compound & symmetry & theory & result \\
\hline
Y₂ScIn & P2₁/m, No. 11 & r2SCAN meta-GGA & plasma frequency 1.37 eV; rms Fermi velocity 1.79 ×10⁵ m/s; resistivity times mean free path 50.9 ×10⁻¹⁶ Ω m²; lowest plasma frequency 1.08 eV; highest plasma frequency 1.49 eV; resistivity times mean free path along best axis 42.2 ×10⁻¹⁶ Ω m² \\
MgV₂O₂F₆ & P1, No. 1 & r2SCAN+U & hole mass (at 9° from [11−1]) 28 m_e \\
Ca3UZr2P6 & C2/m & r2SCAN meta-GGA & net moment 0.00 μB per atom \\
BaNb2V2O11 & R-3m & r2SCAN meta-GGA & electron mass (in the ab plane) 0.87 m_e; electron mass (along c) 3.2 m_e \\
Sr₃Mg₂Zn₇ & R3̄m, No. 166 & r2SCAN meta-GGA & volume 21.7 Å³ per atom \\
apatite-type Ba₅Mn₃O₁₂Cl & - & r2SCAN+U & net moment 0.10 μB per atom \\
La₃Ni₂Sn₄ & C2/m, No. 12 & r2SCAN meta-GGA & energy of formation -0.71 eV per atom \\
ScCoPtSn & F4̄3m, No. 216 & r2SCAN meta-GGA & absorption of a small sphere in water (400 to 700 nm) 13 μm²/μm³; absorption of a small sphere in water (700 to 1350 nm) 2.0 μm²/μm³ \\
Hf₅NbC₅ & C2/m, No. 12 & r2SCAN meta-GGA & computed band gap with spin-orbit coupling 0.00 eV \\
ScCu₄Ga₂ & R3̄m, No. 166 & r2SCAN meta-GGA & quadrupole coupling size (Ga) 5.62 MHz; highest NQR line (Ga) 2.81 MHz \\
ScNiPtGa & P3̄m1, No. 164 & r2SCAN meta-GGA & unscreened plasma energy of free electrons 4.44 eV; least unscreened plasma energy over polarisations 3.36 eV; lowest plasmon 13.84 eV; plasmonic quality −ε1/ε2 at 633 nm 0.25; sunlight absorbed by an opaque piece 42 %; daylight through a 10 nm film 32 % \\
Ca₃Sn & P6₃/mmc, No. 194 & r2SCAN meta-GGA & resistivity times mean free path along worst axis 57.9 ×10⁻¹⁶ Ω m² \\